Calculated properties

8-formula-unit anatase TiO<sub>2</sub> supercell with 4 Si substituted for Ti, one special quasirandom structure, stress-free, space group P2221; r2SCAN+rVV10 (remark: not checked against measurements); average bond length at the Si sites 1.793 Å; CN_eff(Si) 5.9; average bond length at the Ti sites 1.922 Å; CN_eff(Ti) 5.9
(11-20) 180° domain wall in wurtzite SiC, {11-20} inversion domain boundary, biaxially strained by +4% in the plane normal to [0001]; r2SCAN+rVV10; mean Si bond length in the bulk-like region of a domain 1.931 Å; d<sub>mean</sub>(Si) at the domain wall 1.924 Å; d<sub>mean</sub>(Si) at the domain-wall-motion transition state 1.935 Å
8-formula-unit anatase TiO<sub>2</sub> supercell with 3 Si substituted for Ti, one special quasirandom structure, stress-free, space group P2; r2SCAN+rVV10 (remark: not checked against measurements); average bond length at the Si sites 1.795 Å; length of the shortest bond to any silicon atom 1.780 Å; CN_eff(Si) 6; maximum displacement of silicon atoms from their ideal sites 0.09 Å; average bond length at the Ti sites 1.934 Å; length of the shortest bond to any titanium atom 1.897 Å